DFT results

Task: estimate the DFT (r2SCAN) result for Rb<sub>3</sub>NaC<sub>2</sub>O<sub>6</sub> (No. 164).
Answer: volume 16 Å³ per atom

Q: What does r2SCAN+rVV10 give for LiFr<sub>2</sub>SbBr<sub>6</sub> (No. 225)?
A: The volume is 34 Å³ per atom.

Q: What does r2SCAN+U+rVV10 give for NiRbAsBr<sub>6</sub> (No. 149)?
A: The volume is 33 Å³ per atom.

Task: estimate the DFT (r2SCAN) result for Rb<sub>4</sub>IO<sub>6</sub> (No. 167).
Answer: volume 20 Å³ per atom

Q: What does r2SCAN+rVV10 give for V<sub>3</sub>O<sub>2</sub>Te<sub>4</sub> (No. 12)?
A: The volume is 24 Å³ per atom.

Q: What does DFT (r2SCAN) give for La2Au3Al5 (Ibam)?
A: The volume is 21 Å³ per atom.

Task: estimate the r2SCAN+U result for Pu<sub>3</sub>HgK<sub>4</sub>O<sub>12</sub> (No. 2).
Answer: volume 16 Å³ per atom

Q: What does DFT (r2SCAN) give for Y3SnN (Pm-3m)?
A: The volume is 22 Å³ per atom.